DFT (r2SCAN) predicts that F on the O site adjacent to a H interstitial defect in monoclinic hafnium oxide (charge -2, at a 4-fold site of O, C1 symmetry, local vibrational mode: the 3rd highest of 3) has a mode frequency (harmonic) of 975 1/cm.
ωB97M-V//ωB97X-D3(BJ) predicts that the gas-phase dissociation In(NMe2)⁻ → In⁻ + NMe2 (remark: not checked against measurements; an atom's spin-orbit lowering may be too small; more diffuse functions might bind the anion more) has a 0 K dissociation energy of 2.30 eV.
DFT-PBEsol gives rutile TiO2 with 1 Hf for Ti in 8 formula units ((001) film at 0% biaxial strain, space group C2/m) (remark: not checked against measurements) an energy of the strained cell relative to the stress-free cell of 0.0 meV per formula unit and a mean in-plane stress σ∥ (tension positive) of 0.0 GPa.
DD-RSH-CAM predicts that interstitial Mo in In3AlAs4 [P-43m] (an ordered alloy) (remark: a lower state may be missing; a charge may not be stable; a further charge may be stable; this method missed its lab check) has a most positive stable charge of 3 e.
ωB97X-D3(BJ) predicts that the gas-phase reaction Hf(CH3O)(MeCp)2(CH3) + Si(OH)(NH2)3 → Hf(OSi(NH2)3)(CH3O)(MeCp)(CH3) + MeCpH (second reactant: a molecular model of a silanol on nitride; surface modeled: silicon nitride; MeCpH: 1-methylcyclopentadiene) has a ΔSr(T = 298 K, P = 1 bar) of 21.0 J/(mol K) and a zero-point energy correction to the reaction enthalpy of -5.7 kJ/mol.
r2SCAN+SOC gives LaRh3B2 [P6/mmm] (r2SCAN structure) a ρλ along the a axis at constant λ of 22.0 ×10⁻¹⁶ Ω m², a c-axis ρ₀λ figure of merit in the constant-mean-free-path approximation of 5.36 ×10⁻¹⁶ Ω m² and a resistivity times electron mean free path (same λ for all states, from the directional mean of the conductivity) of 10.8 ×10⁻¹⁶ Ω m².
r2SCAN+rVV10 gives a single Cu adatom on the Co_0.75Bi_0.25 top layer of Co(0001) (remark: not checked against measurements; the adatom is metastable, as it's lower once it enters or rearranges the surface; the added element's arrangement is assumed) an Ed (hopping, easiest direction) of 0.424 eV and an E_exch, barrier for swapping with a top-layer atom of 0.680 eV.
HSE06 on r2SCAN geometries predicts that a Zn atom (bonded to 5 O; 3.88 Å from the defect) at interstitial H (charge -1; as H on metal; nearest metals Zn at 1.7 Å, Zn at 1.7 Å, Zn at 1.8 Å, In at 2.9 Å and Zn at 3.3 Å) in amorphous In-Ga-Zn-O (In:Ga:Zn = 5:1:6) (remark: such values missed their lab check; a learned potential made the glass; usually not the lowest form at this charge; includes a lasting rearrangement of the glass) has a ⁶⁷Zn quadrupolar coupling constant C_Q of 22.4 MHz.
DFT (r2SCAN) gives an As interstitial defect in silicon (charge-state-specific ground-state geometry) an acceptor ionization energy (0/-1) of 0.50 eV, a rate of change with pressure of ET − EV for the (0/-1) level of -9 meV/GPa and a d(EC − ET)/dp, 0/-1 level of -9 meV/GPa.
RPBE//rev-vdW-DF2 predicts that the reaction CHCHCHC* → CCHCHC* + H* on Si-terminated C54-TiSi2(111) (remark: not checked against measurements; the surface itself rearranges) has a reaction energy with each species adsorbed separately of 0.46 eV.
LC-ωPBE-D3(BJ)/SMD//B3LYP-D4 gives Si-N bond breaking by H2O (H₃PO₄-assisted, aqueous, Si3N4 cluster model Si(NH₂)F₂-NH₂) (with 3 extra explicit water molecules and 1 M etchant, via an associative route) (remark: this method missed its lab check; in ωB97M-V/SMD it lies below a neighboring minimum, so is no barrier from that side) a ΔG(isolated reactants → H-transfer TS4) at 25 °C of -92.5 kJ/mol.
DFT (r2SCAN) gives an O atom (bonded to 1 In, 2 Ga and 1 Zn; 3.66 Å from the defect) at interstitial H (charge +1; as a hydroxyl; nearest metals Ga at 2.4 Å, Zn at 2.5 Å, Zn at 2.8 Å, Zn at 2.9 Å and Zn at 2.9 Å) in amorphous In-Ga-Zn-O (In:Ga:Zn = 1:3:2) (remark: not checked against measurements; a learned potential made the glass; without the cell's charged background, about 0.2 eV higher per unit of positive charge; with the core hole its sign may differ) an initial-state O 1s core-level shift (CLS) from the mean O binding energy in the defect-free film of 0.60 eV and an initial-state contribution to the O 1s binding energy shift, referenced to the same atom with no defect present of 0.13 eV.
r2SCAN+rVV10 gives polar orthorhombic (Pca21) ZrO2 with Sr on 3.12% of the cation sites and compensating vacancies on 1.56% of the O sites (clamped to the polar phase's (001) plane at 0% biaxial strain, in its own lowest orientation, one quasi-random Zr31SrO63 cell) an average QTAIM atomic charge of Sr of 1.59 e, an average QTAIM atomic charge of Zr of 2.69 e and an average QTAIM atomic charge of O of -1.35 e.
LAK on r2SCAN geometries gives a Zn atom (bonded to 4 O and 1 H; to 5 O without the defect; 1.80 Å from the defect) at an O vacancy holding one H (charge +1; as H on metal; the missing O was bonded to 2 In, 1 Ga and 1 Zn; nearest metals In at 2.0 Å, Zn at 2.2 Å, In at 2.8 Å, Ga at 3.3 Å and Ga at 3.5 Å) in a-InGaZnO₄ (cooling rate 270 K/ps) (remark: such values missed their lab check; a learned potential made the glass; includes a lasting rearrangement of the glass) a ⁶⁷Zn quadrupolar coupling constant C_Q of -12.6 MHz.
RPBE//rev-vdW-DF2 predicts that MoO₂(CH₃)Br on the (110) surface of molybdenum (remark: the same calculation in rev-vdW-DF2 missed its lab check) has a formation energy w.r.t. Mo(s) + HBr(g) + CH₄(g) + H₂O(g) + H₂(g) of -1.98 eV.
rev-vdW-DF2 gives CH₃C-precovered Ir(111) (4.8 CH₃C per nm²) with adsorbed CO (surface cell area 1.03 nm²) a nearest surface Ir distance from adsorbate C of 1.83 Å and a C-O bond length of the adsorbed species of 1.16 Å.
ωB97X-D3(BJ) predicts that gaseous MoO2Cl(NH2)⁻ (doublet, anion of: amidochlorodioxomolybdenum) (remark: a structure keeps a stray imaginary mode) has a distance from the molybdenum centre to a ligand oxygen atom of 1.711 Å, a distance between Mo and Cl of 2.385 Å, a distance between Mo and N of 1.989 Å, an angle subtended at Mo by Cl and N of 89 °, a min ∠Cl-Mo-O of 113 ° and a θ_max(Cl–Mo–O) of 114 °.
r2SCAN+rVV10//rev-vdW-DF2 predicts that the dissociation of adsorbed AlCl₂ into adsorbed AlCl and Cl on the Al/Ir-terminated IrAl(110) surface (remark: this method puts whole depositions too far uphill) has a reaction energy with each species adsorbed separately of 0.04 eV.
LAK on r2SCAN geometries gives an O atom (bonded to 4 Zn; 4.00 Å from the defect) at interstitial H (charge -1; as a hydroxyl; nearest metals Zn at 2.5 Å, In at 2.5 Å, Zn at 2.6 Å, Zn at 2.6 Å and In at 2.7 Å) in amorphous In-Ga-Zn-O (In:Ga:Zn = 1:1:4) (remark: such values missed their lab check; a learned potential made the glass; it may ionize in a larger cell; metals trap two of the electrons, and in HSE06 such forms are almost never as stable as charge +1; includes a lasting rearrangement of the glass; the sign means little, as η is near 1) a ¹⁷O QCC (C_Q) of -2.24 MHz.
ωB97M-V/SMD//B3LYP-D4 predicts that the aqueous cleavage of the Sn-O bond of Sn(CH3)(OH)2-OSn(OH)2CH3 (a cluster model of a tin-oxo resist) by H2O2 (keeping its O-O bond) (3 extra explicit H2O, [etchant] = 1 M, incoming ligand coordinates to the metal first) (remark: this method missed its lab check; the metal has fewer neighbors than in many solids, so may react far more easily than its film; the metal may hold too few waters; ωB97M-V's barriers on metals are below measured ones; forms with a further bridge, which can be much lower, were left out) has a Gibbs free energy barrier at 25 °C (largest rise from the reactants or any preceding minimum) of 29.5 kJ/mol and a log10 of the pseudo-first-order Eyring rate constant per bond in s⁻¹ at 25 °C and 1 mol/L etchant of 7.6.
r2SCAN+rVV10 gives the etch step (*Ge)(*GeH)(*Si)SiF + HF(g) → (*Ge)(*GeH)SiF2 + *SiH (HF breaking the Si-Si back bond) on (100) surface of Si₀.₅Ge₀.₅ in the 2×1 reconstruction with one H at each end of every dimer (initial d(Si–F) = 1.61 Å, d(Si–Si) = 2.36 Å, d(Si–Ge) = 2.40 and 2.46 Å at the reacting Si, 2.36 Å bond cleaved, 1.22 nm² supercell) (remark: one random arrangement of the alloy) a zero-point vibrational energy (ZPVE) correction to the barrier height from the adsorbed state of -0.15 eV, a change in zero-point energy from the separated reactants to the transition state of -0.08 eV, a ΔZPE_ads (before reaction) of 0.07 eV and a ΔZPE_rxn (separated reactants → product) of 0.03 eV.
r2SCAN+rVV10 predicts that the reaction Si-F + H2 → Si-H + HF of one molecule with one Si-F bond in fluorinated silicate glass (SiOF) containing 7 at.% F (Si₃₆F₈O₆₈ cell) (at one 1.58 Å bond picked as typical, with the attacked Si bonded to F at 1.58, O at 1.61, O at 1.61 and O at 1.61 Å, and the leaving F to 1 Si, with the molecule beside it, before it reacts) (remark: the glass is a bond-switching model) has a d(Si–F) between the attacked and leaving atoms of 1.58 Å, a Si(attacked)–H(attacking, from the molecule) distance of 3.77 Å, a d(H_attacking–H_transferred) of 0.75 Å and a distance between the leaving-group fluorine and the transferring hydrogen of 3.43 Å.
DD-PBE0 on HSE06 geometries predicts that a Mg monovacancy in magnesium oxide (charge +2, spin 2, about D4h symmetry, nucleus: Mg with 6 O at 2.00 to 2.25 Å, 2.25 Å from the atom with the most spin, mean of 4 alike) (remark: HSE06, which gave the structure, may spread the hole too far) has a ²⁵Mg quadrupolar coupling constant CQ of 6.38 MHz and a ∫(ρ↑ − ρ↓) dV over the atom's Voronoi cell of 0.008 electrons.
DFT-PBEsol gives migration of C along a Σ3 [1-10](111) symmetric tilt grain boundary in fcc-Rh (remark: the same calculation in r2SCAN missed its lab check) an energy penalty for substitutional occupancy by C relative to its most stable state there of 1.45 eV and a relative energy of interstitial C, referenced to the most stable C state there of 0.00 eV.